First-principles data

orthorhombic Pb$_{2}$Sb$_{2}$O$_{4}$BrCl (Amm2, #38) by CHGNet 0.3.0 (machine-learned potential) (remark: doubtful: it relaxed to a cell whose proportions differ from the given one's by over 8%) -> volume 21.2 Å³/atom
Al5P3BiSb (R3m) by SOGGA -> energy of formation -0.16 eV/atom
tetragonal Ba$_{2}$CuAuO$_{4}$ (P4/mmm, #123) by LAK -> calculated band gap 0.00 eV
rhombohedral Ag$_{3}$TiF$_{7}$ (R3m, #160), uniaxially strained by -1% along [11$\bar{2}$0] by DFT-PBEsol -> volume 13.0 Å³/atom